Computed values

Compound & Space group & Functional & Result \\
\hline
Sc₃Rh₂Sn & P4/mmm & r2SCAN & unscreened plasma energy of free electrons 3.71 eV; least unscreened plasma energy over polarisations 3.64 eV; lowest plasmon 12.28 eV; plasmonic quality −ε1/ε2 at 633 nm 0.02; sunlight absorbed by an opaque piece 44 %; daylight through a 10 nm film 27 % \\
MgIn6Ga & P4/mmm & r2SCAN & unscreened plasma energy of free electrons 8.08 eV; least unscreened plasma energy over polarisations 8.00 eV; lowest plasmon 11.43 eV; plasmonic quality −ε1/ε2 at 633 nm 2.7; sunlight absorbed by an opaque piece 10 %; daylight through a 10 nm film 13 % \\
Ca₂Au₄Ga₃Sn & P4̄m2 & r2SCAN & unscreened plasma energy of free electrons 5.49 eV; least unscreened plasma energy over polarisations 3.87 eV; lowest plasmon 12.07 eV; plasmonic quality −ε1/ε2 at 633 nm 0.78; sunlight absorbed by an opaque piece 30 %; daylight through a 10 nm film 30 % \\
Hf₄Ru₅Sn & P4/mmm & r2SCAN & unscreened plasma energy of free electrons 2.82 eV; least unscreened plasma energy over polarisations 0.79 eV; lowest plasmon 15.81 eV; sunlight absorbed by an opaque piece 49 %; daylight through a 10 nm film 23 %; width of hyperbolic range 0.04 eV \\
Hf₂Au₂Zn₁₅ & R3̄m & r2SCAN & unscreened plasma energy of free electrons 4.10 eV; lowest plasmon 13.03 eV; sunlight absorbed by an opaque piece 39 %; daylight through a 10 nm film 20 %; width of hyperbolic range 0.00 eV; mean interband ε2 from 800 to 2500 nm 45 \\
Ba₂Ir₃AgSn₄ & P4̄m2 & r2SCAN & unscreened plasma energy of free electrons 3.46 eV; least unscreened plasma energy over polarisations 2.05 eV; lowest plasmon 11.73 eV; plasmonic quality −ε1/ε2 at 633 nm 0.39; sunlight absorbed by an opaque piece 41 %; daylight through a 10 nm film 37 % \\
YIr₂Al₅ & Immm & r2SCAN & unscreened plasma energy of free electrons 4.89 eV; least unscreened plasma energy over polarisations 4.47 eV; lowest plasmon 17.34 eV; plasmonic quality −ε1/ε2 at 633 nm 0.22; sunlight absorbed by an opaque piece 38 %; daylight through a 10 nm film 24 % \\
Ce3B2N4 & Immm & r2SCAN & unscreened plasma energy of free electrons 1.31 eV; least unscreened plasma energy over polarisations 0.77 eV; lowest plasmon 13.73 eV; sunlight absorbed by an opaque piece 60 %; daylight through a 10 nm film 41 %; width of hyperbolic range 0.00 eV \\
Sc₂TiB₆ & P6/mmm & r2SCAN & unscreened plasma energy of free electrons 4.84 eV; least unscreened plasma energy over polarisations 4.35 eV; lowest plasmon 1.37 eV; width of clear window above plasmon 0.00 eV; sunlight absorbed by an opaque piece 48 %; daylight through a 10 nm film 26 % \\
LaY₂Al₂ & P4/mbm & r2SCAN & unscreened plasma energy of free electrons 2.73 eV; least unscreened plasma energy over polarisations 2.33 eV; lowest plasmon 12.53 eV; plasmonic quality −ε1/ε2 at 633 nm 0.25; sunlight absorbed by an opaque piece 41 %; daylight through a 10 nm film 34 % \\
La₄AsTe₂Se & P2/m & r2SCAN+rVV10 & unscreened plasma energy of free electrons 3.09 eV; least unscreened plasma energy over polarisations 2.61 eV; lowest plasmon 1.69 eV; width of clear window above plasmon 0.00 eV; sunlight absorbed by an opaque piece 57 %; daylight through a 10 nm film 71 % \\
SrLaPd₂In₄ & Amm2 & r2SCAN & unscreened plasma energy of free electrons 3.60 eV; least unscreened plasma energy over polarisations 3.52 eV; lowest plasmon 11.69 eV; sunlight absorbed by an opaque piece 42 %; daylight through a 10 nm film 23 %; width of hyperbolic range 0.00 eV \\